1. MoSSe in P-3m1, #164: PBE+D3(BJ) elastic stiffness coefficient c33 65.80 GPa, elastic stiffness coefficient c44 20.99 GPa, Poisson's ratio (Hill) 0.207
2. ordered In0.75Ga0.25Se in P3m1, #156: PBEsol+D3 elastic stiffness coefficient c33 44.00 GPa, elastic stiffness coefficient c44 13.33 GPa, Poisson's ratio (Hill) 0.276